Simulation summary

formula & space group & case & method & remark & result \\
\hline
ordered CdS$_{0.5}$Se$_{0.5}$ & R$\bar{3}$m & Cl-on-S substitution (ClS), 25% Cl substitution & LDA (VWN) & doubtful & density of states within about 0.4 eV of the Fermi level 0.098 states/eV per atom \\
BaNb$_{3}$O$_{6}$ & R3m & Ta-on-Nb substitution (TaNb), 1-in-9 replacement & DFT (PBEsol) & - & density of states within about 0.4 eV of the Fermi level 0.399 states/eV per atom \\
ordered Ta$_{0.5}$Nb$_{0.5}$Al$_{3}$ & C2/m & Ga-on-Al substitution (GaAl) (next to 8 Al, 2 Nb and 2 Ta), 1-in-18 replacement & DFT (PBEsol) & - & density of states within about 0.4 eV of the Fermi level 0.169 states/eV per atom \\
LaRu$_{2}$Si$_{2}$ & I4/mmm & - & r2SCAN meta-GGA & - & density of states within about 0.4 eV of the Fermi level 0.432 states/eV per atom \\
C$_{3}$NbTaTi & P3m1 & neutral Ta vacancy (VTa), 24 atoms per supercell & DFT (PBEsol) & - & density of states within about 0.4 eV of the Fermi level 0.286 states/eV per atom \\
Fe$_{3}$Ni$_{4}$Pd$_{3}$Pt$_{2}$ & P2/m & Cu-on-Ni substitution (CuNi) (next to 4 Fe, 2 Ni, 3 Pd and 3 Pt), 12.5% Cu substitution & DFT (PBEsol) & - & density of states within about 0.4 eV of the Fermi level 0.919 states/eV per atom; spin polarisation near the Fermi level -52.23 %; net spin moment of the cell 26.98 μB; largest spin moment on one atom 3.106 μB \\
C15 LaRu$_{2}$ & - & - & DFT (PBE) & - & density of states within about 0.4 eV of the Fermi level 1.444 states/eV per atom \\
MgPPd$_{5}$ & P4/mmm & Cd-on-Mg substitution (CdMg), 1-in-4 replacement & DFT (PBEsol) & - & density of states within about 0.4 eV of the Fermi level 0.333 states/eV per atom \\
AlGaAs2 & P4/mmm & - & PBE+D3(BJ) & - & density of states within about 0.4 eV of the Fermi level 0.482 states/eV per atom \\
PdCo5NiAgIn4 & Pmm2 & - & DFT-LDA & - & density of states within about 0.4 eV of the Fermi level 1.192 states/eV per atom; spin polarisation near the Fermi level -47.66 %; largest spin moment on one atom 1.213 μB \\
GeSiW & P4/mmm & - & DFT (PBEsol) & - & density of states within about 0.4 eV of the Fermi level 0.203 states/eV per atom; shear modulus (Hill average) 169.6 GPa; Young's modulus (Hill average) 401.6 GPa; elastic constant C11 388.0 GPa; elastic constant C12 133.3 GPa; elastic constant C13 100.5 GPa \\
Cu$_{5}$Zn$_{2}$ & R$\bar{3}$m & Mn-on-Zn substitution (MnZn), 25% Mn substitution & DFT (PBE) & - & density of states within about 0.4 eV of the Fermi level 0.384 states/eV per atom; spin polarisation near the Fermi level -8.46 %; net spin moment of the cell 2.992 μB; largest spin moment on one atom 2.785 μB \\
ordered Ta$_{0.4}$Nb$_{0.6}$N & P$\bar{6}$m2 & neutral Ta vacancy (VTa), 40 atoms per supercell & DFT (PBEsol) & - & density of states within about 0.4 eV of the Fermi level 0.227 states/eV per atom \\
BaPtSi3 & I4mm & neutral Si interstitial, 25-atom cell & DFT (PBE) & - & density of states within about 0.4 eV of the Fermi level 0.304 states/eV per atom \\
NbReSi & P$\bar{6}$2m & Ge-on-Si substitution (GeSi) (6-fold site), 16.7% Ge substitution & r2SCAN meta-GGA & - & density of states within about 0.4 eV of the Fermi level 0.575 states/eV per atom \\
AlCNbW & P$\bar{6}$m2 & neutral antisite Nb on the W sublattice (NbW), 32 atoms per supercell & SCAN & - & density of states within about 0.4 eV of the Fermi level 0.410 states/eV per atom \\
ZrP2 & Pnma & - & RPBE & - & density of states within about 0.4 eV of the Fermi level 0.180 states/eV per atom \\
MoNb$_{2}$Si$_{8}$Ti & C222 & Ge-on-Si substitution (GeSi) (next to 1 Mo, 3 Nb, 9 Si and 1 Ti), 1-in-16 replacement & rev-vdW-DF2 & - & density of states within about 0.4 eV of the Fermi level 0.369 states/eV per atom \\
Zr2CS MAX phase & P63/mmc & N substituting for C, 25% N & WC & - & density of states within about 0.4 eV of the Fermi level 0.297 states/eV per atom \\
PdTiZn$_{2}$ & P4/mmm & In-on-Zn substitution (InZn), 12.5% In substitution & DFT (PBE) & - & density of states within about 0.4 eV of the Fermi level 0.720 states/eV per atom \\
CrMoN$_{2}$ & P6$_{3}$/mmc & Ti-on-Mo substitution (TiMo), 12.5% Ti substitution & revPBE & - & density of states within about 0.4 eV of the Fermi level 0.575 states/eV per atom \\
ordered Ge$_{0.125}$Si$_{0.875}$ & R3 & neutral Ge vacancy (VGe), 32 atoms per supercell & vdW-DF-C09 & - & density of states within about 0.4 eV of the Fermi level 0.188 states/eV per atom \\
Hf2ZrSe5Te & - & sheet & DFT-LDA & doubtful & density of states within about 0.4 eV of the Fermi level 0.139 states/eV per atom \\
LiMg$_{2}$Pt & Fm$\bar{3}$m & neutral Pt vacancy (VPt), 32 atoms per supercell & DFT (PBEsol) & - & density of states within about 0.4 eV of the Fermi level 0.355 states/eV per atom \\